{"compound": "Hf3Zr4CN6", "space_group": "P1", "system": "neutral N vacancy (site 1 of 6), 28-atom cell", "method": "r2SCAN", "mean radial shift ⟨Δr⟩ of the defect's first neighbours (negative if inward) [angstrom]": 0.036, "greatest distance moved by any host atom [angstrom]": 0.061}
{"compound": "K₂PtAs₂ (potassium platinum arsenide)", "space_group": "C2/c, #15", "system": "neutral Pt vacancy defect, supercell of 30 atoms", "method": "r2SCAN", "mean radial shift ⟨Δr⟩ of the defect's first neighbours (negative if inward) [angstrom]": -0.394, "greatest distance moved by any host atom [angstrom]": 0.844}
{"compound": "Mg₄IrPdGe₂ (magnesium iridium palladium germanide)", "space_group": "P6̄m2, #187", "system": "neutral Ge vacancy defect (next to 3 Ir), supercell of 32 atoms", "method": "r2SCAN", "mean radial shift ⟨Δr⟩ of the defect's first neighbours (negative if inward) [angstrom]": 0.164, "greatest distance moved by any host atom [angstrom]": 0.284}
{"compound": "CsRbNa₂S₂ (cesium rubidium sodium sulfide)", "space_group": "P4mm, #99", "system": "neutral Na vacancy defect, supercell of 48 atoms", "method": "r2SCAN", "mean radial shift ⟨Δr⟩ of the defect's first neighbours (negative if inward) [angstrom]": 0.176, "greatest distance moved by any host atom [angstrom]": 0.308}
{"compound": "Ag₃TaSSe₃", "space_group": "R3m, #160", "system": "neutral Ag vacancy defect, supercell of 32 atoms", "method": "r2SCAN", "mean radial shift ⟨Δr⟩ of the defect's first neighbours (negative if inward) [angstrom]": -0.135, "greatest distance moved by any host atom [angstrom]": 0.145}
{"compound": "Y₂Hf₂N₃ (yttrium hafnium nitride)", "space_group": "C2/m, #12", "system": "neutral N vacancy defect (next to 3 Hf and 3 Y), supercell of 35 atoms", "method": "r2SCAN", "mean radial shift ⟨Δr⟩ of the defect's first neighbours (negative if inward) [angstrom]": 0.070, "greatest distance moved by any host atom [angstrom]": 0.102}
{"compound": "Na-Ba-Hg-Bi compound NaBaHgBi", "space_group": "F4̄3m, #216", "system": "neutral Ba vacancy defect, supercell of 32 atoms", "method": "r2SCAN", "mean radial shift ⟨Δr⟩ of the defect's first neighbours (negative if inward) [angstrom]": -0.553, "greatest distance moved by any host atom [angstrom]": 1.070}
{"compound": "Cu-In-Sn compound Cu₈In₃Sn", "space_group": "Cm, #8", "system": "neutral Cu vacancy defect (site 1 of 4), supercell of 36 atoms", "method": "r2SCAN", "mean radial shift ⟨Δr⟩ of the defect's first neighbours (negative if inward) [angstrom]": -0.037, "greatest distance moved by any host atom [angstrom]": 0.057}
{"compound": "TlYbS₂ (thallium ytterbium sulfide)", "space_group": "R3̄m, #166", "system": "neutral S vacancy defect, supercell of 28 atoms", "method": "r2SCAN", "mean radial shift ⟨Δr⟩ of the defect's first neighbours (negative if inward) [angstrom]": -0.026, "greatest distance moved by any host atom [angstrom]": 0.266}
{"compound": "NbPtGe (niobium platinum germanide)", "space_group": "P2₁/m, #11", "system": "neutral Pt vacancy defect (next to 4 Ge), supercell of 36 atoms", "method": "r2SCAN", "mean radial shift ⟨Δr⟩ of the defect's first neighbours (negative if inward) [angstrom]": -0.252, "greatest distance moved by any host atom [angstrom]": 0.308}
{"compound": "Sr-Cu-Ga compound SrCuGa₆", "space_group": "P4/mmm, #123", "system": "neutral Sr vacancy defect, supercell of 32 atoms", "method": "r2SCAN", "mean radial shift ⟨Δr⟩ of the defect's first neighbours (negative if inward) [angstrom]": -0.040, "greatest distance moved by any host atom [angstrom]": 0.071}
{"compound": "Sn₂Ge₃SSe₄", "space_group": "Cm, #8", "system": "neutral Ge vacancy defect (site 2 of 3), supercell of 30 atoms", "method": "PBEsol", "mean radial shift ⟨Δr⟩ of the defect's first neighbours (negative if inward) [angstrom]": 0.089, "greatest distance moved by any host atom [angstrom]": 0.176}
{"compound": "SrPb3Ti4O12", "space_group": "Amm2", "system": "neutral Pb vacancy (site 1 of 3), 40-atom cell", "method": "r2SCAN", "mean radial shift ⟨Δr⟩ of the defect's first neighbours (negative if inward) [angstrom]": 0.046, "greatest distance moved by any host atom [angstrom]": 0.495}
{"compound": "In₅Ga₃TeSe₇", "space_group": "Pm, #6", "system": "neutral Se-on-Ga antisite defect (site 3 of 3), supercell of 32 atoms", "method": "r2SCAN+D3(BJ)", "mean radial shift ⟨Δr⟩ of the defect's first neighbours (negative if inward) [angstrom]": 0.266, "greatest distance moved by any host atom [angstrom]": 1.105}
{"compound": "Y-Pd-Cu-Ga compound Y₂Pd₃CuGa₄", "space_group": "P4̄m2, #115", "system": "neutral Ga vacancy defect (site 1 of 3), supercell of 30 atoms", "method": "r2SCAN", "mean radial shift ⟨Δr⟩ of the defect's first neighbours (negative if inward) [angstrom]": -0.313, "greatest distance moved by any host atom [angstrom]": 0.317}
{"compound": "ZrNbGe2Sb2", "space_group": "P4mm", "system": "neutral Zr vacancy, 24-atom cell", "method": "r2SCAN", "mean radial shift ⟨Δr⟩ of the defect's first neighbours (negative if inward) [angstrom]": -0.033, "greatest distance moved by any host atom [angstrom]": 0.157}
{"compound": "Sc-Rh-Pd-Ga compound Sc₃RhPd₂Ga₃", "space_group": "P6̄2m, #189", "system": "neutral Pd vacancy defect, supercell of 27 atoms", "method": "r2SCAN", "mean radial shift ⟨Δr⟩ of the defect's first neighbours (negative if inward) [angstrom]": 0.026, "greatest distance moved by any host atom [angstrom]": 0.340}
{"compound": "CaAlF6", "space_group": "Fm-3m", "system": "neutral Ca-on-Al antisite, 32-atom cell", "method": "r2SCAN", "mean radial shift ⟨Δr⟩ of the defect's first neighbours (negative if inward) [angstrom]": 0.242, "greatest distance moved by any host atom [angstrom]": 0.242}
{"compound": "SrPtAl2", "space_group": "R-3m", "system": "neutral Sr vacancy, 32-atom cell", "method": "r2SCAN", "mean radial shift ⟨Δr⟩ of the defect's first neighbours (negative if inward) [angstrom]": 0.026, "greatest distance moved by any host atom [angstrom]": 0.221}
{"compound": "Hf₃ZrS₅Se₃", "space_group": "P3m1, #156", "system": "neutral S-on-Se antisite defect (site 2 of 3), supercell of 36 atoms", "method": "r2SCAN+D3(BJ)", "mean radial shift ⟨Δr⟩ of the defect's first neighbours (negative if inward) [angstrom]": -0.032, "greatest distance moved by any host atom [angstrom]": 0.033}
{"compound": "Zn₆S₃Se₂Te", "space_group": "Cm, #8", "system": "neutral Te-on-Se antisite defect (site 1 of 2), supercell of 36 atoms", "method": "HSE06", "mean radial shift ⟨Δr⟩ of the defect's first neighbours (negative if inward) [angstrom]": 0.128, "greatest distance moved by any host atom [angstrom]": 0.132}
{"compound": "ScAuIn", "space_group": "P-62m", "system": "neutral Sc vacancy, 27-atom cell", "method": "r2SCAN", "mean radial shift ⟨Δr⟩ of the defect's first neighbours (negative if inward) [angstrom]": -0.016, "greatest distance moved by any host atom [angstrom]": 0.297}
{"compound": "Sc-Hf-Ga compound Sc₂HfGa₅", "space_group": "I4mm, #107", "system": "neutral Ga-on-Hf antisite defect, supercell of 64 atoms", "method": "r2SCAN", "mean radial shift ⟨Δr⟩ of the defect's first neighbours (negative if inward) [angstrom]": -0.018, "greatest distance moved by any host atom [angstrom]": 0.351}
{"compound": "Tl₂SeI₄", "space_group": "I4/mmm, #139", "system": "neutral I vacancy defect, supercell of 28 atoms", "method": "r2SCAN", "mean radial shift ⟨Δr⟩ of the defect's first neighbours (negative if inward) [angstrom]": -0.131, "greatest distance moved by any host atom [angstrom]": 0.198}
{"compound": "Nb-W compound Nb₄W₃", "space_group": "P1, #1", "system": "neutral Nb vacancy defect (site 2 of 4), supercell of 35 atoms", "method": "r2SCAN", "mean radial shift ⟨Δr⟩ of the defect's first neighbours (negative if inward) [angstrom]": -0.036, "greatest distance moved by any host atom [angstrom]": 0.134}
{"compound": "TiNb2V3N6", "space_group": "P1", "system": "neutral V vacancy (site 3 of 3), 36-atom cell", "method": "PBEsol", "mean radial shift ⟨Δr⟩ of the defect's first neighbours (negative if inward) [angstrom]": 0.019, "greatest distance moved by any host atom [angstrom]": 0.212}
{"compound": "In₃Ga₃Al₂As₈ (indium gallium aluminum arsenide)", "space_group": "R3m, #160", "system": "neutral Al-on-In antisite defect (site 1 of 3), supercell of 64 atoms", "method": "r2SCAN", "mean radial shift ⟨Δr⟩ of the defect's first neighbours (negative if inward) [angstrom]": -0.133, "greatest distance moved by any host atom [angstrom]": 0.158}
{"compound": "NiCu2Al", "space_group": "Cm", "system": "neutral Cu-on-Ni antisite, 36-atom cell", "method": "r2SCAN", "mean radial shift ⟨Δr⟩ of the defect's first neighbours (negative if inward) [angstrom]": 0.016, "greatest distance moved by any host atom [angstrom]": 0.033}
{"compound": "ZrCoSi₃ (zirconium cobalt silicide)", "space_group": "Cmmm, #65", "system": "neutral Co vacancy defect, supercell of 50 atoms", "method": "r2SCAN", "mean radial shift ⟨Δr⟩ of the defect's first neighbours (negative if inward) [angstrom]": -0.147, "greatest distance moved by any host atom [angstrom]": 0.161}
{"compound": "Sc-Ga-Sn compound Sc₅Ga₂Sn", "space_group": "Fmmm, #69", "system": "neutral Sc-on-Ga antisite defect, supercell of 32 atoms", "method": "r2SCAN", "mean radial shift ⟨Δr⟩ of the defect's first neighbours (negative if inward) [angstrom]": 0.103, "greatest distance moved by any host atom [angstrom]": 0.196}
{"compound": "Sc4PdGa3", "space_group": "P4/mmm", "system": "neutral Pd-on-Sc antisite (8-fold site), 32-atom cell", "method": "r2SCAN", "mean radial shift ⟨Δr⟩ of the defect's first neighbours (negative if inward) [angstrom]": -0.188, "greatest distance moved by any host atom [angstrom]": 0.222}
{"compound": "Ca-Fe-Al compound CaFe₄Al₈", "space_group": "I4/mmm, #139", "system": "neutral Al vacancy defect (10-fold site), supercell of 26 atoms", "method": "r2SCAN", "mean radial shift ⟨Δr⟩ of the defect's first neighbours (negative if inward) [angstrom]": -0.040, "greatest distance moved by any host atom [angstrom]": 0.163}